DFT results

Compound  System  Functional  Remark  Log10 of the uptake rate on Mo(110) over that on hydroxylated cristobalite (400 °C)  Log10 of the uptake rate on Mo(110) over that on hydroxylated cristobalite (550 °C)
bare Mo(110) versus α-cristobalite SiO2(101) with 4.9 single silanols per nm²  initial uptake of MoOCl4 with no inhibitor, precursor at 10 Pa  transition-state theory on r2SCAN+rVV10 (no better than guessing on published processes)  this method missed its lab check on sticking probabilities; first steps on ideal surfaces, not a film's selectivity; this approach missed its lab check on selectivity; uptake on Mo(110) may be too high; uptake on hydroxylated cristobalite may be too low  3.1  3.2